Computed values

At the HISS+SOC level, AlGa₄InSb₆(010) (space group Cm, #8) (19.6 Å film) shows a computed smallest valence-to-conduction band gap at the same k-point of 1.346 eV.
At the DFT (LDA) level, Si₅CGe₄(010) (space group Cm, #8) (7.5 Å film) (remark: doubtful: the gap is so narrow that the bands may be crossed or inverted) shows a computed smallest valence-to-conduction band gap at the same k-point of 0.282 eV.
According to TASK, AlGa₂Sb₃(100) (space group Cmc2₁, #36) (19.4 Å film) has a computed smallest valence-to-conduction band gap at the same k-point of 1.589 eV.
At the HSEsol level, ordered Cd₀.₆Hg₀.₄Se(112̄0) (space group R3m, #160) (4.3 Å film) shows a computed smallest valence-to-conduction band gap at the same k-point of 2.319 eV.
According to DFT (LDA), a 2D sheet of ScOCl (space group Pmmn, #59) (3 layers) has a computed smallest valence-to-conduction band gap at the same k-point of 4.078 eV.
At the r2SCAN+rVV10 level, ScSe₂(001) (space group C2/m, #12) (10.4 Å film) shows a computed smallest valence-to-conduction band gap at the same k-point of 1.440 eV.
According to DFT-PBEsol, HfCu₂Sr₂Se₅(010) (space group C2/m, #12) (4.0 Å film) has a computed smallest valence-to-conduction band gap at the same k-point of 1.883 eV.
According to DFT-HSE06, the (100) surface of Cs2MgSnTe4 (space group I-42m) (9.0 Å film) has a computed smallest valence-to-conduction band gap at the same k-point of 2.430 eV.
According to HSE12s, ZnHg₂Cd₂S₅(010) (space group Cm, #8) (8.1 Å film) has a computed smallest valence-to-conduction band gap at the same k-point of 2.306 eV.
At the HSEsol level, ordered Mg₀.₂Zn₀.₈Se(100) (space group I4̄, #82) (9.0 Å film) shows a computed smallest valence-to-conduction band gap at the same k-point of 2.164 eV.
According to DFT-r2SCAN, Zn₂Cd₂S₃Se(112̄0) (space group R3m, #160) (4.0 Å film) has a computed smallest valence-to-conduction band gap at the same k-point of 2.672 eV.
At the rMS-RPBEl level, SnAg₂SSe₂(010) (space group Cmc2₁, #36) (3.6 Å film) shows a computed smallest valence-to-conduction band gap at the same k-point of 1.159 eV.
At the DFT-HSE06 level, BaTiO3 (space group C2/c) shows a computed smallest valence-to-conduction band gap at the same k-point of 5.900 eV. When BaTiO3 (P4mm) is measured, the smallest direct gap is 3.05 eV (298 K, optical absorption).
According to HSE03, CdBeO₂(110) (space group I4̄2d, #122) (6.5 Å film) has a computed smallest valence-to-conduction band gap at the same k-point of 3.247 eV.
According to DFT (LDA), PdPS (space group Pbcn) has a computed smallest valence-to-conduction band gap at the same k-point of 1.168 eV. Measurements on PdPS (Pbcn) find an optical gap of 1.38 eV (single crystal, 298 K, optical transmission).
According to DFT-HSE06, SnPb₂Mg₂S₅(112̄0) (space group R3m, #160) (7.9 Å film) (remark: doubtful: the cells may differ in a second way, such as a distortion that only some of them made, so their differences needn't come from the stated change) has a computed smallest valence-to-conduction band gap at the same k-point of 2.510 eV.
At the sX-LDA level, a (101) surface slab of CaBaAsF (about 8 Å thick (on the ordered crystal's own axes), with Cd for the outermost Ca) shows a computed smallest valence-to-conduction band gap at the same k-point of 1.640 eV.
According to DFT-r2SCAN, ordered Ba₀.₅Sr₀.₅Te (space group R3m, #160) has a computed smallest valence-to-conduction band gap at the same k-point of 2.599 eV.
At the DFT-PBEsol level, MoSeTe (space group Pnnm, #58) shows a computed smallest valence-to-conduction band gap at the same k-point of 0.906 eV.
According to DFT (LDA), CaYAgS3 (space group P21/m) has a computed smallest valence-to-conduction band gap at the same k-point of 0.945 eV.
According to HISS+SOC, Cs₂SiH₆ (space group Fm3̄m, #225) has a computed smallest valence-to-conduction band gap at the same k-point of 4.202 eV.
According to DFT-r2SCAN, CdBe₄Te₅(100) (space group I4̄m2, #119) (8.1 Å film) has a computed smallest valence-to-conduction band gap at the same k-point of 2.295 eV.
According to DFT-PBEsol, ordered ZnSe₀.₅Te₀.₅(110) (space group I4̄2d, #122) (18.6 Å film) has a computed smallest valence-to-conduction band gap at the same k-point of 1.516 eV. Experiment gives bulk ZnSe0.5Te0.5 (alloy, F-43m) a band gap of 2.12 eV.
At the HSEsol level, a 2D sheet of ordered Hf₀.₇₅Ti₀.₂₅Se₂ (space group P2/m, #10) (1 layer) shows a computed smallest valence-to-conduction band gap at the same k-point of 0.789 eV.
According to DFT-r2SCAN, the (110) surface of Pb3SnSe4 (space group P4/mmm) (12.1 Å film) has a computed smallest valence-to-conduction band gap at the same k-point of 1.157 eV.
According to mBEEF, ScSbSe₂Te (space group Cm, #8) has a computed smallest valence-to-conduction band gap at the same k-point of 0.692 eV.
According to DFT (LDA), Sb₂S₃ (space group P2₁/m, #11) has a computed smallest valence-to-conduction band gap at the same k-point of 0.999 eV. In experiments on Sb2S3 (Pnma), the smallest direct gap is 1.72 eV (single crystal, direct, optical absorption).
At the DFT-r2SCAN level, YLuO₄(010) (space group Cm, #8) (3.6 Å film) shows a computed smallest valence-to-conduction band gap at the same k-point of 3.329 eV.
At the DFT (LDA) level, ordered In₀.₅Ga₀.₅As(010) (space group Pmc2₁, #26) (21.6 Å film) shows a computed smallest valence-to-conduction band gap at the same k-point of 0.166 eV. In experiments on In0.5Ga0.5As (alloy, F-43m), the band gap is 0.72 eV (polycrystal, 300 K, direct, n = 5e16 to 2.5e18 cm-3, photoconductivity).
At the HISS level, a (100) surface slab of SnFr₂I₄ (about 12 Å thick (on the ordered crystal's own axes)) shows a computed smallest valence-to-conduction band gap at the same k-point of 2.040 eV.
At the WC level, Ga₂InP₃(100) (space group C2, #5) (11.8 Å film) shows a computed smallest valence-to-conduction band gap at the same k-point of 1.263 eV.
According to revTPSS, the (110) surface of Cs2HfCl4Br2 (space group C2/m) (12.7 Å film) has a computed smallest valence-to-conduction band gap at the same k-point of 3.934 eV.